Simulation summary

O vacancy with 2 added F atoms near the amorphous Al2O3/amorphous InGaZn4O7 interface, a-Al2O3 side of interface 1, d = 0.2 Å; HSE06 (remark: one site in one model; a metastable level; the glass itself may hold the carrier; this method missed its lab check); +2/+1 CTL referenced to the VBM of amorphous InGaZn4O7: 0.70 eV; +1/0 CTL referenced to the VBM of amorphous InGaZn4O7: 0.65 eV
O vacancy in the vicinity of the a-InGaZn4O7/a-HfO2 interface, distance to interface 2 = 4.0 Å, in a-InGaZn4O7, nearest neighbors 1 × Ga, 2 × Zn; HISS (remark: one site in one model; the glass itself may hold the carrier; includes a wider rearrangement of the stack; not converged with the cell's size; a lower structure may be missing; the same calculation in HSE06 missed its lab check); +2/0 CTL referenced to the VBM of amorphous InGaZn4O7: 3.30 eV